{"compound": "pristine Ir(111)", "system": "surface Ir atom (bonded to H and 9 Ir, and to C of the adsorbate; 0.1 Å above the adsorbate-free surface's top heavy atom) beside reacted dicobalt hexacarbonyl tert-butylacetylene (split into C10H9Co2O4 (on Ir), 2 × CO (on Ir) and H (on Ir)), coverage 0.63 × 10¹⁴ cm⁻²", "method": "r²SCAN ΔSCF on r²SCAN+rVV10 geometries", "remark": "its lab check passed, but had no case like this; other products may be lower", "core-level Ir 4f7/2 binding energy (from the Fermi level, calibrated to one measured line) [eV]": 60.55, "core-level Ir 4f7/2 binding-energy shift (relative to the substrate's own line) [eV]": -0.26, "initial-state part of the Ir 4f7/2 shift (relative to the substrate's own line) [eV]": -0.37, "final-state (screening) part of the Ir 4f7/2 shift (relative to the substrate's own line) [eV]": 0.11}